{"formula": "La3Ag7Si4", "sg": "C2/m", "xc": "r2SCAN", "average interband contribution to Im(ε) in the 800–2500 nm range": 30}
{"formula": "Au₄MgCa₂Sr", "sg": "R3̄m", "xc": "r2SCAN", "volume-normalized absorption cross section of a small nanosphere in water (400–700 nm) [μm²/μm³]": 31, "volume-normalized absorption cross section of a small nanosphere in water (700–1350 nm) [μm²/μm³]": 4.9}
{"formula": "PdBiS", "sg": "P2₁3", "xc": "r2SCAN", "plasma frequency ω_p [eV]": 2.50, "rms Fermi velocity ⟨v_F²⟩^(1/2) [×10⁵ m/s]": 3.76, "λ × ρ_0 [×10⁻¹⁶ Ω m²]": 34.1}
{"formula": "TiHf₃As₄", "sg": "P3m1", "xc": "r2SCAN", "volume-normalized absorption cross section of a small nanosphere in water (400–700 nm) [μm²/μm³]": 17, "volume-normalized absorption cross section of a small nanosphere in water (700–1350 nm) [μm²/μm³]": 5.6}
{"formula": "WScCa₂O₆", "sg": "C2/m", "xc": "HSE06", "theoretical band gap [eV]": 1.26}
{"formula": "Pd₆HfSb", "sg": "P4/mmm", "xc": "r2SCAN", "bulk modulus B_0 [GPa]": 175}
{"formula": "Zr2Rh3Cd", "sg": "P-3m1", "xc": "r2SCAN", "volume per atom [Å^3/atom]": 17.1}
{"formula": "SnInIrCa", "sg": "Amm2", "xc": "r2SCAN", "avg. Bader charge (Ca) [e]": 1.40, "avg. Bader charge (Ir) [e]": -1.61, "avg. Bader charge (In) [e]": 0.16, "avg. Bader charge (Sn) [e]": 0.05}